Formula & System & Theory & Remark & Result \\
\hline
W_4 cluster on the clean ZrN(100) surface & lowest form found, unreacted with the surface & PBEsol & the same calculation in r2SCAN+rVV10 missed its lab check & binding energy per atom relative to isolated adatoms (positive = bound) 1.96 eV; detachment energy of one atom to an isolated adatom 3.56 eV; ΔE per atom relative to bulk metal 2.39 eV; E$_{bind}$ per atom, free-atom reference (positive = stable) 6.76 eV; fragmentation energy into adsorbed clusters of 2 and 2 atoms 3.30 eV \\
a 4-atom Ag cluster on Ag(111) & lowest form found, unreacted with the surface & PBEsol & the same calculation in r2SCAN+rVV10 missed its lab check & binding energy per atom relative to isolated adatoms (positive = bound) 0.23 eV; detachment energy of one atom to an isolated adatom 0.47 eV; ΔE per atom relative to bulk metal 0.52 eV; E$_{bind}$ per atom, free-atom reference (positive = stable) 2.57 eV; fragmentation energy into adsorbed clusters of 2 and 2 atoms 0.61 eV \\
a 6-atom In cluster on bare tetragonal W2N(001), of the β-Mo2N type & lowest form found, unreacted with the surface & r²SCAN+rVV10 & this method missed its lab check; a larger cell may hold a lower, longer shape; the program warned about an electronic state; the slab's magnetism may be an artefact; the surface is metastable, as it has a lower form & binding energy per atom relative to isolated adatoms (positive = bound) -0.04 eV; detachment energy of one atom to an isolated adatom -0.35 eV; E$_{bind}$ per atom, free-atom reference (positive = stable) 3.47 eV; fragmentation energy into adsorbed clusters of 4 and 2 atoms -0.09 eV; fragmentation energy into adsorbed clusters of 3 and 3 atoms -0.31 eV \\
Mo_2 cluster on the clean InP(110) surface & lowest form found, including any reaction with the surface & HSE06+D3(BJ)//r²SCAN+rVV10 & the same calculation in r2SCAN+rVV10 missed its lab check; an atom lies within the surface; it reacts with the surface, and a lower structure may well be missing; the program warned about an electronic state & binding energy per atom relative to isolated adatoms (positive = bound) 0.34 eV; E$_{bind}$ per atom, free-atom reference (positive = stable) 3.86 eV \\
a 5-atom W cluster on fluorinated α-Al2O3(0001), with 15.3 bridging F per nm² & lowest form found, unreacted with the surface & rev-vdW-DF2 & the same calculation in r2SCAN+rVV10 missed its lab check; rests on an intact structure that is metastable against reacting with the surface & binding energy per atom relative to isolated adatoms (positive = bound) 4.56 eV; detachment energy of one atom to an isolated adatom 6.50 eV; ΔE per atom relative to bulk metal 4.02 eV; E$_{bind}$ per atom, free-atom reference (positive = stable) 4.71 eV; fragmentation energy into adsorbed clusters of 3 and 2 atoms 6.95 eV \\
Ni_6 on clean β-Mo$_2$N(001) & lowest form found, unreacted with the surface & PBEsol & the same calculation in r2SCAN+rVV10 missed its lab check & binding energy per atom relative to isolated adatoms (positive = bound) 0.10 eV; detachment energy of one atom to an isolated adatom 0.15 eV; ΔE per atom relative to bulk metal 0.50 eV; E$_{bind}$ per atom, free-atom reference (positive = stable) 4.96 eV; fragmentation energy into adsorbed clusters of 4 and 2 atoms 0.32 eV \\
a 3-atom Pt cluster on a free monolayer of MoS2, with one top S in 16 missing & lowest form found, unreacted with the surface & r²SCAN+rVV10 & this method missed its lab check; each separated part has a vacancy of its own & binding energy per atom relative to isolated adatoms (positive = bound) -1.18 eV; detachment energy of one atom to an isolated adatom -1.15 eV \\
2-atom Mo cluster on bare Si0.5Ge0.5(100), with buckled dimers (p(2×2)) & lowest form found, unreacted with the surface & HSE06+D3(BJ)//r²SCAN+rVV10 & the same calculation in r2SCAN+rVV10 missed its lab check; may include a change of the surface itself; an atom lies within the surface; rests on an intact structure that is metastable against reacting with the surface; the program warned about an electronic state & binding energy per atom relative to isolated adatoms (positive = bound) 0.62 eV; detachment energy of one atom to an isolated adatom 1.25 eV \\
Mo_4 adsorbed on F-for-N substituted TiN(111) (the next N layer fully replaced by F) & lowest form found, unreacted with the surface & PBEsol & the same calculation in r2SCAN+rVV10 missed its lab check; a larger cell may hold a lower, longer shape; rests on an intact structure that is metastable against reacting with the surface; a cluster changed between flat and heaped in this method; an idealized termination; the flat form isn't level & binding energy per atom relative to isolated adatoms (positive = bound) 3.23 eV; detachment energy of one atom to an isolated adatom 4.59 eV; ΔE per atom relative to bulk metal 3.83 eV; E$_{bind}$ per atom, free-atom reference (positive = stable) 3.29 eV; fragmentation energy into adsorbed clusters of 2 and 2 atoms 3.60 eV \\
Bi_n (n = 4) on O-precovered Ru(0001) (¼ ML O in hcp hollows, 2×2 periodicity) & lowest form found, unreacted with the surface & RPBE & the same calculation in r2SCAN+rVV10 missed its lab check; a larger cell may hold a lower, longer shape & binding energy per atom relative to isolated adatoms (positive = bound) -0.24 eV; detachment energy of one atom to an isolated adatom -0.65 eV; E$_{bind}$ per atom, free-atom reference (positive = stable) 2.76 eV; fragmentation energy into adsorbed clusters of 2 and 2 atoms -0.39 eV \\
a 4-atom Au cluster on W(110) & lowest form found, unreacted with the surface & RPBE & the same calculation in r2SCAN+rVV10 missed its lab check; a larger cell may hold a lower, longer shape & binding energy per atom relative to isolated adatoms (positive = bound) -0.04 eV; detachment energy of one atom to an isolated adatom 0.04 eV; ΔE per atom relative to bulk metal -0.69 eV; E$_{bind}$ per atom, free-atom reference (positive = stable) 3.15 eV; fragmentation energy into adsorbed clusters of 2 and 2 atoms -0.09 eV \\
Ag_5 cluster on Si(100)-(2×1) with H on both dimer atoms, one apiece & lowest form found, unreacted with the surface & rev-vdW-DF2 & the same calculation in r2SCAN+rVV10 missed its lab check & binding energy per atom relative to isolated adatoms (positive = bound) 0.60 eV; ΔE per atom relative to bulk metal 1.17 eV; E$_{bind}$ per atom, free-atom reference (positive = stable) 1.60 eV; fragmentation energy into adsorbed clusters of 3 and 2 atoms 0.93 eV \\